Calculated properties

aqueous 1:1 reaction between [Ge(OH)$_6$]²⁻ and neutral C$_6$H$_8$O$_7$ yielding [Ge(C$_6$H$_4$O$_7$)(OH)$_2$(H$_2$O)]²⁻ with loss of 3 H$_2$O, ligand, in any protonation state: citrate
functional: ωB97M-V/C-PCM//B3LYP-D4 with no outer waters
remark: not checked against measurements, and ωB97M-V/SMD's mean absolute error on binding constants is 8.1 log units
log K value for the reaction at 25 °C: 31.8

complexation reaction [Hf(OH)$_4$(H$_2$O)$_2$] + NH$_3$ ⇌ [Hf(NH$_3$)(OH)$_4$(H$_2$O)] + H$_2$O in aqueous medium
functional: DLPNO-CCSD(T)/CBS//B3LYP-D4 plus ωB97M-V/SMD solvation with no outer waters
remark: not checked against measurements, and ωB97M-V/SMD's mean absolute error on binding constants is 8.1 log units
log K value for the reaction at 25 °C: 2.9

the aqueous equilibrium [GeF(OH)5]²⁻ + HF ⇌ [GeF2(OH)4]²⁻ + H2O
functional: DLPNO-CCSD(T)/CBS//B3LYP-D4 plus ωB97M-V/SMD solvation with no outer waters
remark: not checked against measurements, and ωB97M-V/SMD's mean absolute error on binding constants is 8.1 log units
log K value for the reaction at 25 °C: 10.4

the aqueous equilibrium [TiO(OH)4]²⁻ + HF ⇌ [TiOF(OH)3]²⁻ + H2O
functional: r2SCAN-D4/SMD//B3LYP-D4 with 12 explicit outer waters
remark: not checked against measurements, and ωB97M-V/SMD's mean absolute error on binding constants is 1.8 log units
log K value for the reaction at 25 °C: 7.5

aqueous equilibrium [AsO2(OH)2]⁻ + C6H6O2 ⇌ [As(C6H4O2)(OH)4]⁻, ligand, in any protonation state: catecholate
functional: LC-ωPBE-D3(BJ)/SMD//B3LYP-D4 with no outer waters
remark: not checked against measurements, and ωB97M-V/SMD's mean absolute error on binding constants is 8.1 log units
log K value for the reaction at 25 °C: -0.6

the aqueous equilibrium [GeF2(OH)4]²⁻ + HF ⇌ [GeF3(OH)3]²⁻ + H2O
functional: ωB97M-V/C-PCM//B3LYP-D4 with no outer waters
remark: not checked against measurements, and ωB97M-V/SMD's mean absolute error on binding constants is 8.1 log units
log K value for the reaction at 25 °C: 11.5

uptake of Cl⁻ and H⁺ by [SnCl$_2$(OH)$_4$]²⁻ in water to form [SnCl$_3$(OH)$_3$]²⁻ with loss of H$_2$O
functional: r2SCAN-D4/SMD//B3LYP-D4 with no outer waters and a literature proton hydration energy
remark: not checked against measurements, and ωB97M-V/SMD's mean absolute error on binding constants is 8.1 log units
log K value for the reaction at 25 °C: 12.0

reaction of [HfCl$_3$(OH)(H$_2$O)$_2$] with H⁺ and Cl⁻ in water to give [HfCl$_4$(H$_2$O)$_2$] and H$_2$O
functional: LC-ωPBE-D3(BJ)/SMD//B3LYP-D4 with no outer waters and a literature proton hydration energy
remark: not checked against measurements, and ωB97M-V/SMD's mean absolute error on binding constants is 8.1 log units
log K value for the reaction at 25 °C: 5.7

the aqueous equilibrium [AsO2(OH)2]⁻ + C4H6O6 ⇌ [As(C4H3O6)(OH)3]⁻ + H2O, ligand, in any protonation state: L-tartrate
functional: DLPNO-CCSD(T)/CBS//B3LYP-D4 plus ωB97M-V/SMD solvation with no outer waters
remark: not checked against measurements, and ωB97M-V/SMD's mean absolute error on binding constants is 8.1 log units
log K value for the reaction at 25 °C: -0.1

aqueous equilibrium [Sb(OH)3] + H3PO4 + H2O ⇌ [Sb(H2PO4)(OH)2(H2O)2], ligand, in any protonation state: phosphate
functional: DLPNO-CCSD(T)/CBS//B3LYP-D4 plus ωB97M-V/SMD solvation with no outer waters
remark: not checked against measurements, and ωB97M-V/SMD's mean absolute error on binding constants is 8.1 log units
log K value for the reaction at 25 °C: -0.4

aqueous equilibrium [MoOF5]⁻ + HF ⇌ [MoF6(OH)]⁻
functional: ωB97M-V/C-PCM//B3LYP-D4 with no outer waters
remark: not checked against measurements, and ωB97M-V/SMD's mean absolute error on binding constants is 8.1 log units
log K value for the reaction at 25 °C: -20.8

aqueous equilibrium [MoO3(OH)]⁻ + HF ⇌ [MoO3F(H2O)]⁻
functional: DLPNO-CCSD(T)/CBS//B3LYP-D4 plus ωB97M-V/SMD solvation with no outer waters
remark: not checked against measurements, and ωB97M-V/SMD's mean absolute error on binding constants is 8.1 log units
log K value for the reaction at 25 °C: 2.4